Computed values

Li2FeTiO4 [Cm] by r2SCAN -> density ρ 4.24 g/cm³, formation energy with respect to competing phases 61 meV/atom, atomization energy per atom 5.43 eV/atom